CF adsorbed on bare monoclinic ZrO2(-111), coverage 0.75 per nm², intact / ωB97M-V//r2SCAN+rVV10 (remark: not checked against measurements; at best metastable, as a reacted form is lower in r2SCAN+rVV10; a bond of the surface opens) / E_ads (negative for stable adsorption): -2.29 eV
Al(C₂H₅)₃ coadsorbed with a pre-existing Cp adlayer (2.5 per nm²) on Al/Sc-terminated Al₃Sc(111), cell cross-section 2.03 nm^2 / optB88-vdW//rev-vdW-DF2 (remark: the same calculation in rev-vdW-DF2 missed its lab check on clean surfaces; the surface itself rearranges) / adsorption energy (negative values indicate binding): -1.18 eV
atomic Cl adsorbed on Si-terminated MnP-type RhSi(011) (axes b < a < c) precovered with 4.4 CH2CHCH2 per nm², cell cross-section 1.58 nm^2 / RPBE//rev-vdW-DF2 (remark: the same calculation in rev-vdW-DF2 missed its lab check on clean surfaces; the layer rearranges into a higher form than its reference, and a lower one may exist) / adsorption energy (negative values indicate binding): -2.00 eV / E_ads − E_ads(clean surface), positive if weaker: 1.30 eV
SiH3CH3 adsorbed on Si-terminated tetragonal MoSi2(112) precovered with 3.6 (Cp) per nm², cell cross-section 1.65 nm^2 / rev-vdW-DF2 (remark: this method missed its lab check on clean surfaces; the search may have missed a lower arrangement of the layer) / adsorption energy (negative values indicate binding): -0.30 eV